NaHg2TaF8 [P-31c, no. 163] by HSE06 → calculated direct band gap 5.74 eV, ρ 4.94 g/cc
RbSn2F5 [Cm] by r2SCAN+rVV10 → calculated Kane parameter Ep for the transition across the lowest direct bandgap 1.76 eV